## PbZn15Be16Se32 (I-4)
HSEsol results
bandgap calculated with spin–orbit coupling (SOC): 2.08 eV
crystallographic density D$_x$: 5.09 g/cm³
energy above the lowest-energy combination of other phases: 39 meV atom⁻¹